First-principles data

rev-vdW-DF2 predicts that CH3CH2I* → C2H5* + I* on Ru(0001) precovered with 1.3 dmbd nm⁻² (1.59 nm² cell, dmbd: 2,3-dimethylbutadiene) (remark: this method missed its lab check on clean surfaces' barriers; any barrier to entering the layer is left out; further bonds break past the saddle) has a transition-state energy referenced to the vapour-phase reactant of -1.12 eV.